First-principles data

compound  method  remark  distance to the nearest W atom (at the step's foot) [Å]  Bader charge (at the step's foot) [e]  magnitude of its Hirshfeld spin moment (at the step's foot) [μB]
lone Mg adatom at a step of W(110) whose edge runs along a close-packed row  r2SCAN+rVV10  the slab's magnetism may be an artefact  2.80  1.33  0.00